First-principles data

compound	space group	system	method	remark	result	measured
BYF	C2/m	temperature: 300	Boltzmann equation in the hybrid HSE06	-	mean lattice thermal conductivity at 300 K by the Boltzmann equation in HSE06 2.33 W/(m K); lattice thermal conductivity in its worst direction at 300 K by the Boltzmann equation in HSE06 2.01 W/(m K); ratio of the best direction's lattice thermal conductivity to the worst's at 300 K by the Boltzmann equation in HSE06 1.40; mean width of the phonons, as a share of their frequency, at 300 K by the Boltzmann equation in HSE06 4.00 %; share of the lattice thermal conductivity that is tunnelling between modes at 300 K by the Boltzmann equation in HSE06 21.00 %	thermal conductivity 3.5 W/(m K) (monoclinic, 300 K)
F4Li2V	Imma	temperature: 300	Boltzmann equation in the hybrid HSE06	without scattering by spins	mean lattice thermal conductivity at 300 K by the Boltzmann equation in HSE06 4.33 W/(m K); lattice thermal conductivity in its worst direction at 300 K by the Boltzmann equation in HSE06 3.52 W/(m K); ratio of the best direction's lattice thermal conductivity to the worst's at 300 K by the Boltzmann equation in HSE06 1.56	-
InNbO4	P2/c	temperature: 300	Boltzmann equation in the hybrid HSE06	-	mean lattice thermal conductivity at 300 K by the Boltzmann equation in HSE06 9.18 W/(m K); lattice thermal conductivity in its worst direction at 300 K by the Boltzmann equation in HSE06 6.38 W/(m K); ratio of the best direction's lattice thermal conductivity to the worst's at 300 K by the Boltzmann equation in HSE06 1.84; mean width of the phonons, as a share of their frequency, at 300 K by the Boltzmann equation in HSE06 1.80 %; share of the lattice thermal conductivity that is tunnelling between modes at 300 K by the Boltzmann equation in HSE06 4.34 %	-
AgAs2In3Te2	P-4m2	temperature: 300	Boltzmann equation in the hybrid HSE06	k-mesh untested	mean lattice thermal conductivity at 300 K by the Boltzmann equation in HSE06 2.96 W/(m K); lattice thermal conductivity in its worst direction at 300 K by the Boltzmann equation in HSE06 1.83 W/(m K); ratio of the best direction's lattice thermal conductivity to the worst's at 300 K by the Boltzmann equation in HSE06 1.92	-
CsNaO3Ti	Cmcm	temperature: 300	Boltzmann equation in the hybrid HSE06	-	mean lattice thermal conductivity at 300 K by the Boltzmann equation in HSE06 3.67 W/(m K); lattice thermal conductivity in its worst direction at 300 K by the Boltzmann equation in HSE06 1.64 W/(m K); ratio of the best direction's lattice thermal conductivity to the worst's at 300 K by the Boltzmann equation in HSE06 3.91; mean width of the phonons, as a share of their frequency, at 300 K by the Boltzmann equation in HSE06 3.10 %; share of the lattice thermal conductivity that is tunnelling between modes at 300 K by the Boltzmann equation in HSE06 9.00 %	-
MgN2Ti	P2/c	temperature: 300	Boltzmann equation in the hybrid HSE06	-	mean lattice thermal conductivity at 300 K by the Boltzmann equation in HSE06 6.84 W/(m K); lattice thermal conductivity in its worst direction at 300 K by the Boltzmann equation in HSE06 4.50 W/(m K); ratio of the best direction's lattice thermal conductivity to the worst's at 300 K by the Boltzmann equation in HSE06 1.82; mean width of the phonons, as a share of their frequency, at 300 K by the Boltzmann equation in HSE06 4.57 %; share of the lattice thermal conductivity that is tunnelling between modes at 300 K by the Boltzmann equation in HSE06 10.32 %	-
wurtzite MgSe	P63mc	temperature: 300	Boltzmann equation in the hybrid HSE06	-	mean lattice thermal conductivity at 300 K by the Boltzmann equation in HSE06 23.61 W/(m K); lattice thermal conductivity in its worst direction at 300 K by the Boltzmann equation in HSE06 22.23 W/(m K); ratio of the best direction's lattice thermal conductivity to the worst's at 300 K by the Boltzmann equation in HSE06 1.19; mean width of the phonons, as a share of their frequency, at 300 K by the Boltzmann equation in HSE06 0.80 %; share of the lattice thermal conductivity that is tunnelling between modes at 300 K by the Boltzmann equation in HSE06 0.16 %	-
MgPdTe	F-43m	temperature: 300	Boltzmann equation in the hybrid HSE06	without scattering by electrons; metallic, and in good metals electrons carry most of the heat; the lattice part leaves out scattering by electrons, so may be too high	mean lattice thermal conductivity at 300 K by the Boltzmann equation in HSE06 4.89 W/(m K); lattice thermal conductivity in its worst direction at 300 K by the Boltzmann equation in HSE06 4.89 W/(m K); ratio of the best direction's lattice thermal conductivity to the worst's at 300 K by the Boltzmann equation in HSE06 1.00	-
NbO5V	P4/n	temperature: 300	Boltzmann equation in the hybrid HSE06	-	mean lattice thermal conductivity at 300 K by the Boltzmann equation in HSE06 5.23 W/(m K); lattice thermal conductivity in its worst direction at 300 K by the Boltzmann equation in HSE06 2.68 W/(m K); ratio of the best direction's lattice thermal conductivity to the worst's at 300 K by the Boltzmann equation in HSE06 2.43; mean width of the phonons, as a share of their frequency, at 300 K by the Boltzmann equation in HSE06 3.14 %; share of the lattice thermal conductivity that is tunnelling between modes at 300 K by the Boltzmann equation in HSE06 8.72 %	-
ordered Mg0.75Cd0.25S	Pmn2_1	temperature: 300	Boltzmann equation in the hybrid HSE06	-	mean lattice thermal conductivity at 300 K by the Boltzmann equation in HSE06 9.20 W/(m K); lattice thermal conductivity in its worst direction at 300 K by the Boltzmann equation in HSE06 8.32 W/(m K); ratio of the best direction's lattice thermal conductivity to the worst's at 300 K by the Boltzmann equation in HSE06 1.16; mean width of the phonons, as a share of their frequency, at 300 K by the Boltzmann equation in HSE06 1.00 %; share of the lattice thermal conductivity that is tunnelling between modes at 300 K by the Boltzmann equation in HSE06 2.14 %	-
TlAgCdTe3	Cm	temperature: 300	Boltzmann equation in the hybrid HSE06	-	mean lattice thermal conductivity at 300 K by the Boltzmann equation in HSE06 2.06 W/(m K); lattice thermal conductivity in its worst direction at 300 K by the Boltzmann equation in HSE06 1.83 W/(m K); ratio of the best direction's lattice thermal conductivity to the worst's at 300 K by the Boltzmann equation in HSE06 1.22; mean width of the phonons, as a share of their frequency, at 300 K by the Boltzmann equation in HSE06 4.20 %; share of the lattice thermal conductivity that is tunnelling between modes at 300 K by the Boltzmann equation in HSE06 4.00 %	-
AlIn2P3	Cc	temperature: 300	Boltzmann equation in the hybrid HSE06	-	mean lattice thermal conductivity at 300 K by the Boltzmann equation in HSE06 28.96 W/(m K); lattice thermal conductivity in HSE06 at 300 K in the worst direction 28.3 W/(m K); ratio of the best direction's lattice thermal conductivity to the worst's at 300 K by the Boltzmann equation in HSE06 1.04; mean width of the phonons, as a share of their frequency, at 300 K by the Boltzmann equation in HSE06 0.54 %; share of the lattice thermal conductivity that is tunnelling between modes at 300 K by the Boltzmann equation in HSE06 0.21 %	-